{"compound": "amorphous-phase In2O3", "system": "O atom (bonded to 4 In; 3.93 Å from the defect) at interstitial H (charge +1; as a hydroxyl; nearest metals In at 2.5 Å, In at 2.6 Å, In at 2.7 Å, In at 2.8 Å and In at 2.9 Å)", "method": "r²SCAN", "remark": "not checked against measurements; a learned potential made the glass; without the cell's charged background, about 0.2 eV higher per unit of positive charge; with the core hole its sign may differ", "initial-state O 1s binding-energy shift (relative to its element's mean in the defect-free film) [eV]": 0.29, "initial-state O 1s binding-energy shift (relative to the same atom without the defect) [eV]": 0.13}
{"compound": "amorphous In-Ga mixed oxide with a molar In-to-Ga ratio of 1:1", "system": "O atom (bonded to 2 In and 2 Ga; 3.81 Å from the defect) at interstitial H (charge -1; as H on metal; nearest metals Ga at 1.6 Å, In at 2.0 Å, Ga at 2.7 Å, In at 2.7 Å and Ga at 3.3 Å)", "method": "r²SCAN", "remark": "not checked against measurements; a learned potential made the glass; usually not the lowest form at this charge; without the cell's charged background, about 0.2 eV higher per unit of positive charge; with the core hole its sign may differ", "initial-state O 1s binding-energy shift (relative to its element's mean in the defect-free film) [eV]": 0.07, "initial-state O 1s binding-energy shift (relative to the same atom without the defect) [eV]": -0.11}
{"compound": "monoclinic gallium(III) oxide", "system": "(Mg_{Ga}–S_{O}) defect complex, charge 0, spin 1/2, on the O site with 3 Ga at a mean 1.91 Å and the Ga site with 6 O at a mean 2.00 Å, about C1 symmetry, nucleus: Ga with 5 O at 1.93 to 2.08 Å and 1 S at 2.33 Å, 2.33 Å from the atom with the most spin", "method": "HSE", "remark": "this charge is never the stable one; the isotropic part lacks core polarization", "isotropic ⁶⁹Ga hyperfine coupling a [MHz]": -41.3, "axial ⁶⁹Ga hyperfine coupling b (A∥ = a + 2b) [MHz]": -0.77}
{"compound": "single quintuple layer of AlInS3 in the α-In2Se3 type with S-Al-S-In-S atomic sheets from the bottom", "system": "polar form = fourfold metal below, reversed form = fourfold metal above, evaluated at the polar form's lattice", "method": "LDA", "remark": "not checked against measurements", "energy relative to the polar form [meV per 5-atom cell]": 109.20, "electrostatic potential step (vacuum above minus below) [V]": 1.714}